Simulation summary

Q: What does PBEsol ΔSCF on r2SCAN geometries give for Bi on Ge's site next to Ga on Ge's site in diamond-cubic Ge (Fd-3m) (at the measured lattice, charge 0, atom: Bi with 1 Ga at 2.68 Å and 3 Ge at 2.68 Å, part of the defect) (remark: such values missed their lab check, which had only other elements; one k-point can split like atoms by about 0.3 eV; the frozen core may make Bi's shifts too large)?
A: The Bi 4f core-level shift with respect to Bi_Ge in the +1 charge state is -0.40 eV.